Simulation summary

Mg,W co-doped antipolar orthorhombic Pbca HfO2 with 3.12% Mg and 3.12% W on the cation sites, σ = 0, single SQS configuration, Hf30MgWO64
functional: r²SCAN+rVV10
effective coordination number of Mg: 6.4
mean bond length of Mg: 2.166 Å
effective coordination number of Hf: 6.8
mean bond length of Hf: 2.130 Å
effective coordination number of W: 6.6
mean bond length of W: 1.982 Å

monoclinic (P21/c) Hf0.5Zr0.5O2 with Mg on 3.12% of the cation sites, compensating vacancies on 1.56% of the O sites and uncompensated vacancies on 1.56% of the O sites, stress-free, one quasi-random Zr16Hf15MgO62 cell
functional: r²SCAN+rVV10
effective coordination number of Mg: 5.8
mean bond length of Mg: 2.122 Å
effective coordination number of Hf: 6.6
mean bond length of Hf: 2.121 Å
effective coordination number of Zr: 6.5
mean bond length of Zr: 2.136 Å